First-principles data

the Boltzmann equation for a metal (r2SCAN, scaled by Ziman's formula, with PBEsol's spin-orbit correction) gives NaHf4N5 [#71] a phonon-limited resistivity at 77 K from the Ziman formula (r2SCAN, including any spin-orbit correction) of 5.04 micro-ohm cm.
the Boltzmann equation for a metal (r2SCAN, scaled by Ziman's formula, with PBEsol's spin-orbit correction) predicts that NaAuGe [#44] has a phonon-limited resistivity at 77 K from the Ziman formula (r2SCAN, including any spin-orbit correction) of 3.89 micro-ohm cm.
the Boltzmann equation for a metal (r2SCAN, scaled by Ziman's formula, with PBEsol's spin-orbit correction) predicts that ZrPt8 [#139] has a phonon-limited resistivity at 77 K from the Ziman formula (r2SCAN, including any spin-orbit correction) of 3.59 micro-ohm cm.
the Boltzmann equation for a metal (r2SCAN, scaled by Ziman's formula, with PBEsol's spin-orbit correction) predicts that Th2CuC2 [#139] (spin-orbit: if heavy) has a phonon-limited resistivity at 77 K from the Ziman formula (r2SCAN, including any spin-orbit correction) of 3.59 micro-ohm cm.
the Boltzmann equation for a metal (r2SCAN, scaled by Ziman's formula, with PBEsol's spin-orbit correction) predicts that PtGe2 [#225] (spin-orbit: if heavy) has a phonon-limited resistivity at 77 K from the Ziman formula (r2SCAN, including any spin-orbit correction) of 4.59 micro-ohm cm.
the Boltzmann equation for a metal (r2SCAN, scaled by Ziman's formula, with PBEsol's spin-orbit correction) predicts that SrHgAl [#44] has a phonon-limited resistivity at 77 K from the Ziman formula (r2SCAN, including any spin-orbit correction) of 6.16 micro-ohm cm.
the Boltzmann equation for a metal (r2SCAN, scaled by Ziman's formula, with PBEsol's spin-orbit correction) gives Zr5As2Te4 [R-3m] a phonon-limited resistivity at 77 K from the Ziman formula (r2SCAN, including any spin-orbit correction) of 22.92 micro-ohm cm.
the Boltzmann equation for a metal (r2SCAN, scaled by Ziman's formula, with PBEsol's spin-orbit correction) gives HfTa3C2 [#164] (spin-orbit: if heavy) a phonon-limited resistivity at 77 K from the Ziman formula (r2SCAN, including any spin-orbit correction) of 9.33 micro-ohm cm.
the Boltzmann equation for a metal (r2SCAN, scaled by Ziman's formula, with PBEsol's spin-orbit correction) gives MnP-type ZrTe a phonon-limited resistivity at 77 K from the Ziman formula (r2SCAN, including any spin-orbit correction) of 14.51 micro-ohm cm.
the Boltzmann equation for a metal (r2SCAN, scaled by Ziman's formula, with PBEsol's spin-orbit correction) predicts that LaPtCuSn2 [#11] has a phonon-limited resistivity at 77 K from the Ziman formula (r2SCAN, including any spin-orbit correction) of 4.89 micro-ohm cm.
the Boltzmann equation for a metal (r2SCAN, scaled by Ziman's formula, with PBEsol's spin-orbit correction) predicts that Sc3SnN [#221] has a phonon-limited resistivity at 77 K from the Ziman formula (r2SCAN, including any spin-orbit correction) of 3.55 micro-ohm cm.
the Boltzmann equation for a metal (r2SCAN, scaled by Ziman's formula, with PBEsol's spin-orbit correction) gives HfTaB4 [#191] a phonon-limited resistivity at 77 K from the Ziman formula (r2SCAN, including any spin-orbit correction) of 0.67 micro-ohm cm.
the Boltzmann equation for a metal (r2SCAN, scaled by Ziman's formula, with PBEsol's spin-orbit correction) predicts that PtSbTe [P3m1] (spin-orbit: if heavy) has a phonon-limited resistivity at 77 K from the Ziman formula (r2SCAN, including any spin-orbit correction) of 4.50 micro-ohm cm.
the Boltzmann equation for a metal (r2SCAN, scaled by Ziman's formula, with PBEsol's spin-orbit correction) predicts that HfTa2N [#129] has a phonon-limited resistivity at 77 K from the Ziman formula (r2SCAN, including any spin-orbit correction) of 6.62 micro-ohm cm.
the Boltzmann equation for a metal (r2SCAN, scaled by Ziman's formula, with PBEsol's spin-orbit correction) gives NaAuSn [#62] a phonon-limited resistivity at 77 K from the Ziman formula (r2SCAN, including any spin-orbit correction) of 5.71 micro-ohm cm.
the Boltzmann equation for a metal (r2SCAN, scaled by Ziman's formula, with PBEsol's spin-orbit correction) predicts that CsCl-type IrAl has a phonon-limited resistivity at 77 K from the Ziman formula (r2SCAN, including any spin-orbit correction) of 0.68 micro-ohm cm.
the Boltzmann equation for a metal (r2SCAN, scaled by Ziman's formula, with PBEsol's spin-orbit correction) predicts that ThNbSi3 [#194] has a phonon-limited resistivity at 77 K from the Ziman formula (r2SCAN, including any spin-orbit correction) of 3.65 micro-ohm cm.
the Boltzmann equation for a metal (r2SCAN, scaled by Ziman's formula, with PBEsol's spin-orbit correction) gives HfCuCd2 [#139] a phonon-limited resistivity at 77 K from the Ziman formula (r2SCAN, including any spin-orbit correction) of 4.23 micro-ohm cm.
the Boltzmann equation for a metal (r2SCAN, scaled by Ziman's formula, with PBEsol's spin-orbit correction) gives HfRhGe [Pnma] a phonon-limited resistivity at 77 K from the Ziman formula (r2SCAN, including any spin-orbit correction) of 19.35 micro-ohm cm.
the Boltzmann equation for a metal (r2SCAN, scaled by Ziman's formula, with PBEsol's spin-orbit correction) gives Pt3Cu4Zn [#71] a phonon-limited resistivity at 77 K from the Ziman formula (r2SCAN, including any spin-orbit correction) of 1.63 micro-ohm cm.
the Boltzmann equation for a metal (r2SCAN, scaled by Ziman's formula, with PBEsol's spin-orbit correction) gives TaPt [#123] a phonon-limited resistivity at 77 K from the Ziman formula (r2SCAN, including any spin-orbit correction) of 1.84 micro-ohm cm.
the Boltzmann equation for a metal (r2SCAN, scaled by Ziman's formula, with PBEsol's spin-orbit correction) predicts that Hf3Al4C6 [R-3m] has a phonon-limited resistivity at 77 K from the Ziman formula (r2SCAN, including any spin-orbit correction) of 2.82 micro-ohm cm.
the Boltzmann equation for a metal (r2SCAN, scaled by Ziman's formula, with PBEsol's spin-orbit correction) predicts that Zr10Al3Sb3 [#189] has a phonon-limited resistivity at 77 K from the Ziman formula (r2SCAN, including any spin-orbit correction) of 10.65 micro-ohm cm.
the Boltzmann equation for a metal (r2SCAN, scaled by Ziman's formula, with PBEsol's spin-orbit correction) predicts that Y4HfN5 [#79] has a phonon-limited resistivity at 77 K from the Ziman formula (r2SCAN, including any spin-orbit correction) of 2.05 micro-ohm cm.
the Boltzmann equation for a metal (r2SCAN, scaled by Ziman's formula, with PBEsol's spin-orbit correction) gives WRu7 [#187] a phonon-limited resistivity at 77 K from the Ziman formula (r2SCAN, including any spin-orbit correction) of 1.70 micro-ohm cm.
the Boltzmann equation for a metal (r2SCAN, scaled by Ziman's formula, with PBEsol's spin-orbit correction) predicts that Pt8In2As [#123] has a phonon-limited resistivity at 77 K from the Ziman formula (r2SCAN, including any spin-orbit correction) of 6.82 micro-ohm cm.
the Boltzmann equation for a metal (r2SCAN, scaled by Ziman's formula, with PBEsol's spin-orbit correction) gives HfNb2C3 [#164] a phonon-limited resistivity at 77 K from the Ziman formula (r2SCAN, including any spin-orbit correction) of 3.41 micro-ohm cm.
the Boltzmann equation for a metal (r2SCAN, scaled by Ziman's formula, with PBEsol's spin-orbit correction) gives ScHf3N4 [#221] a phonon-limited resistivity at 77 K from the Ziman formula (r2SCAN, including any spin-orbit correction) of 1.40 micro-ohm cm.
the Boltzmann equation for a metal (r2SCAN, scaled by Ziman's formula, with PBEsol's spin-orbit correction) gives Ta4C3 [#160] a phonon-limited resistivity at 77 K from the Ziman formula (r2SCAN, including any spin-orbit correction) of 8.77 micro-ohm cm.
the Boltzmann equation for a metal (r2SCAN, scaled by Ziman's formula, with PBEsol's spin-orbit correction) gives CaAuGa [#62] a phonon-limited resistivity at 77 K from the Ziman formula (r2SCAN, including any spin-orbit correction) of 7.56 micro-ohm cm.
the Boltzmann equation for a metal (r2SCAN, scaled by Ziman's formula, with PBEsol's spin-orbit correction) predicts that Sc3SnO [#127] has a phonon-limited resistivity at 77 K from the Ziman formula (r2SCAN, including any spin-orbit correction) of 9.05 micro-ohm cm.
the Boltzmann equation for a metal (r2SCAN, scaled by Ziman's formula, with PBEsol's spin-orbit correction) predicts that Pt3Ag5 [#166] has a phonon-limited resistivity at 77 K from the Ziman formula (r2SCAN, including any spin-orbit correction) of 1.58 micro-ohm cm.